Compound, Space group, System, Functional, Remark, Result
"BPSG (Si28B6P4O75 model, Si:B:P = 14:3:2)", -, "reaction Si-O + H2 → Si-H + H-O of one molecule with one Si-O bond, pre-reaction complex at one 1.6 Å bond chosen for a low-energy transition state, attacked Si bonded to 4 O, leaving O bonded to 2 Si, Si–O–Si angle 149°", r2SCAN+rVV10, the glass is a bond-switching model, distance from the attacked Si to the leaving O 1.60 Å; distance from the attacked Si to the molecule's attacking H 4.92 Å; distance from the molecule's attacking H to the transferred H 0.74 Å; distance from the leaving O to the transferred H 3.32 Å
wurtzite gallium nitride, -, Rh_Ga defect, r2SCAN with HSE06 band edges, -, zero phonon line (hole capture at charge 0) 1.65 eV; relaxation energy (hole capture at charge 0) 0.49 eV; mean phonon energy (hole capture at charge 0) 66 meV; lower bound on the Huang Rhys factor (hole capture at charge 0) 7.4; classical barrier to nonradiative capture (hole capture at charge 0) 0.69 eV; emission width at 300 K (hole capture at charge 0) 0.46 eV
[Cu(H2O)6]²⁺ + C2H3N3 ⇌ [Cu(C2H3N3)(H2O)5]²⁺ + H2O in water, -, "ligand, in any protonation state: 1,2,4-triazole", PBE0-D3(BJ)/SMD//B3LYP-D4 with no outer waters, the same calculation in ωB97M-V/SMD missed its lab check; the method's mean absolute error on like measurements is 8.8 log units, log10 of the binding constant at 25 °C 4.2
amorphous In-Ga-Zn oxide (In:Ga:Zn = 3:1:2), -, "Ga atom (neighbours O at 1.84, 1.85, 1.86 and 2.03 Å; nearest metal Ga at 2.82 Å; 1.96 Å from the defect) at an O vacancy holding one H (charge 0; as H on metal; the missing O was bonded to 2 In, 1 Ga and 1 Zn; nearest metals Zn at 1.9 Å, Ga at 2.0 Å, In at 2.1 Å, In at 2.2 Å and Ga at 3.7 Å)", LAK on r2SCAN geometries, a learned potential made the glass; it may ionize in a larger cell; this form is never the stable one in HSE06, net s spin on the atom (in its PAW sphere) 0.006 electrons; net p spin on the atom (in its PAW sphere) 0.008 electrons; net d spin on the atom (in its PAW sphere) 0.007 electrons
amorphous indium zinc oxide with an atomic In:Zn ratio of 1:1, -, "O atom (bonded to 3 In at 2.01 to 2.12 Å), defect-free, melt-quenched sample 4", HSE06 on r2SCAN geometries, such values missed their lab check; a learned potential made the glass, quadrupole coupling C_Q of ¹⁷O 4.92 MHz
the aqueous reaction HF + Si(OH)3(OHfF3) → Si(OH)4 + HfF4, -, "undissociated molecules at 1 mol/L in pure water, no explicit solvent", LC-ωPBE-D3(BJ)/SMD//B3LYP-D4, checked against only a few measurements; the continuum hydrates HF too weakly, Gibbs energy of reaction at 25 °C -37.6 kJ/mol
the gas-phase dissociative electron attachment e⁻ + CF3C≡CH → CF2CCH⁻ + F, -, "parent molecule: 3,3,3-trifluoropropyne", CCSD(T)//ωB97X-D3(BJ), not checked against measurements, thermochemical threshold energy at 0 K 3.88 eV
reaction MoO(PhEt)* → Mo(PhEt)* + O* on Mo(110), -, PhEt: ethylbenzene, r2SCAN+rVV10//rev-vdW-DF2, this method puts whole depositions too far uphill, reaction energy (each species adsorbed separately) -0.17 eV
"loss of one F atom from adsorbed CF2O to the Co(0001) surface, leaving CFO* and F*", -, -, RPBE//rev-vdW-DF2, not checked against measurements, reaction energy (each species adsorbed separately) -1.03 eV
ZrSi, Cmcm, "interstitial Si, in an open site, not as a dumbbell, lowest such form found", PBEsol + dilute-defect thermodynamics, not checked against measurements, effective (Arrhenius) formation energy at 300 °C (stoichiometric crystal) 4.43 eV; effective (Arrhenius) formation energy at 300 °C (0.2 at.% excess Si) 2.95 eV; effective (Arrhenius) formation energy at 300 °C (0.2 at.% excess Zr) 6.87 eV
amorphous HfO2 with 6.7 OH/nm², -, "reaction O-H* + HfCp(NMe2)3 → O-Hf(C5H5)(NMe2)2* + HNMe2 (HfCp(NMe2)3 = (cyclopentadienyl)tris(dimethylamido)hafnium) at a full inhibitor layer of bis(dimethylamino)dimethylsilane (bound by SiMe2(NMe2)2 + H* → SiC4H12N* + C2H7N; 1.7 per nm²), 10 Pa gas pressure, 1.19 nm² cell", transition-state theory on ωB97M-V//r2SCAN+rVV10, "not checked against measurements; a product has no bond to the surface, and might desorb; a surface atom is drawn up, over an unknown barrier; one patch of a glass that a learned potential made; with estimated vibrations", "log10 of the net rate per site in s⁻¹, ignoring competing reactions (150 °C) -16.8; log10 of the net rate per site in s⁻¹, ignoring competing reactions (250 °C) -14.9; log10 of the net rate per site in s⁻¹, ignoring competing reactions (350 °C) -13.7"
OH-terminated a-WO3 (4.1 OH/nm²) as a model for tungsten native oxide, -, "reaction O-H* + MoOCl4 → O-MoOCl3* + HCl, 10 Pa gas pressure, 1.46 nm² cell", transition-state theory on ωB97M-V//r2SCAN+rVV10, r2SCAN+rVV10 missed its lab check on sticking probabilities; a lower path may exist; one patch of a glass that a learned potential made; the saddle may be that of another motion, "log10 of the net rate per site in s⁻¹, ignoring competing reactions (150 °C) 0.7; log10 of the net rate per site in s⁻¹, ignoring competing reactions (250 °C) 0.6; log10 of the net rate per site in s⁻¹, ignoring competing reactions (350 °C) 0.5; log10 of the net rate per site in s⁻¹, ignoring competing reactions (450 °C) 0.5"
"BC/δ-Ni2Si(100) (Ni-terminated, axes b < a < c)", -, -, rev-vdW-DF2, -, shortest bond from adsorbate B to surface Si 2.00 Å; shortest bond from adsorbate B to surface Ni 2.03 Å; shortest bond from adsorbate C to surface Si 1.84 Å; shortest bond from adsorbate C to surface Ni 1.93 Å; B-C bond length within the adsorbate 1.46 Å
bare TiN(100) slab, -, "reaction [C4H7O]* + RuCp2 → C5H5* + [C4H7O]Ru(C5H5)* (RuCp2 = bis(cyclopentadienyl)ruthenium) at a full inhibitor layer of butanal (bound by butanal → C4H7O* + ½ H2; 5.6 per nm²), 10 Pa gas pressure, 1.78 nm² cell", transition-state theory on optB88-vdW//r2SCAN+rVV10, "not checked against measurements; from a constrained structure, not a true saddle; with estimated vibrations", log10 of the rate constant of the reaction from the adsorbed state in s⁻¹ (250 °C) -41.5
gaseous NiH, -, name: nickel monohydride, binary-encounter-Bethe (BEB) theory on Hartree-Fock orbitals with an ωB97M-V threshold, not checked against measurements; Hartree-Fock's electronic state may differ from DFT's, peak total electron-impact ionization cross section 3.80 Å²; electron energy at the peak of the ionization cross section 65 eV
gas-phase ion-pair formation e⁻ + BMe3(OH2) → BMe2(OH2)⁺ + CH3⁻ + e⁻, -, -, CCSD(T)//ωB97X-D3(BJ), not checked against measurements, thermochemical threshold energy at 0 K 8.85 eV
saddle point of the gas-phase NH3 + Si(OCH3)(OSiH3)3 → Si(OH)(OSiH3)3 + CH3NH2 reaction, -, singlet path; second reactant: a molecular model of a methoxy group; surface modeled: silica, ωB97X-D3(BJ), -, magnitude of the imaginary frequency 699 cm-1; total Hirshfeld charge on the first reactant's atoms 0.24 e
interstitial B at the (112)[1-10] symmetric tilt grain boundary in θ-CuAl2, -, one solute atom per 0.83 nm², r2SCAN meta-GGA, not checked against measurements; the fracture surfaces are metastable, Rice-Wang change in the work of separation per solute atom (negative if embrittling) (solute at its most stable site on either fracture surface) -0.45 eV; change in the work of separation per area (solute at its most stable site on either fracture surface) -0.09 J/m²; free-surface segregation energy from an interstitial site in bulk CuAl2 (negative if bound) (solute at its most stable site on either fracture surface) -0.45 eV
β-Si3N4(0001) facet functionalized with F at 6.0/nm² and NH at 6.0/nm², -, "ligand transfer F* + Al(CH3)3 → CH3* + AlF(CH3)2, which hands CH3 to a top Si atom (originally bonded to 3 N and 1 F), 1.50 nm² supercell", r2SCAN+rVV10, -, C-Si distance at the transition state (a bond that the reaction forms) 2.07 Å; Al-F distance at the transition state (a bond that the reaction forms) 1.76 Å; Al-C distance at the transition state (a bond that the reaction breaks) 2.22 Å; F-Si distance at the transition state (a bond that the reaction breaks) 1.95 Å; lower bound on the transition state's imaginary frequency 118 cm-1
InGaZnO4 in a low-density amorphous state at 5.53 g/cm³, -, "Ga atom (bonded to 4 O; 3.74 Å from the defect) at interstitial H (charge +1; as a hydroxyl; nearest metals Zn at 2.5 Å, Ga at 2.5 Å, Zn at 2.5 Å, Ga at 2.7 Å and Zn at 3.0 Å)", r2SCAN meta-GGA, "not checked against measurements; a learned potential made the glass; without the cell's charged background, about 0.2 eV higher per unit of positive charge; with the core hole its sign may differ", initial-state Ga 1s binding-energy shift (relative to its element's mean in the defect-free film) -0.08 eV; initial-state Ga 1s binding-energy shift (relative to the same atom without the defect) 0.10 eV
wurtzite-phase Ga0.67Sc0.33N (0001) layer between two grounded Ti (0001) contacts, -, "single-domain film 8 cation planes thick, less abundant cation ordered in zigzag chains, hexagonal close-packed titanium strained to match the film", spin-polarized r2SCAN+rVV10 on geometries relaxed without spin, the same calculation in r2SCAN+rVV10 missed its lab check; an electrode reconstructed; an interface reacted; includes any change in the interface's bonding, change in the electron barrier on polarization switching (pointing away from the electrode minus toward it) -0.60 eV
gas-phase protolysis MoH2Cp2 + HCl → MoHCp2Cl + H2, -, -, transition-state theory with Eckart tunneling on ωB97M-V//ωB97X-D3(BJ), this method missed its lab check on rates, "log10 of the reaction probability per collision (100 °C, high-pressure limit) -18.3; log10 of the reaction probability per collision (200 °C, high-pressure limit) -15.2; log10 of the reaction probability per collision (300 °C, high-pressure limit) -13.1; log10 of the reaction probability per collision (400 °C, high-pressure limit) -11.6"
the gas-phase reaction Si(iBu)(NMe2)3 → SiH(NMe2)3 + Me2C=CH2, -, -, CCSD(T)//PBE0-D3(BJ), not checked against measurements, reaction enthalpy at 298 K 105.8 kJ/mol
the reaction Sc(acac)2* → Sc(CH3C(O)CHC(CH2)O)(acac)* + H* on Al/Sc-terminated Al3Sc(111), -, acac: acetylacetonate, optB88-vdW//rev-vdW-DF2, this method puts whole depositions too far uphill, reaction energy (each species adsorbed separately) -0.18 eV